First-principles data

## a Ge vacancy with added 4 H near the interface of pseudomorphic Si0.5Ge0.5 on Si(001), 3.5 Å into the Si0.5Ge0.5 from interface 1
r2SCAN results
remark: one site in one model; this method missed its lab check
Ge-H bond length (charge state 0): 1.513 Å
harmonic Ge-H stretch wavenumber (charge state 0): 2189 cm-1
anharmonic Ge-H stretch wavenumber (charge state 0): 2113 cm-1
harmonic Ge-D stretch wavenumber (charge state 0): 1559 cm-1
anharmonic Ge-D stretch wavenumber (charge state 0): 1520 cm-1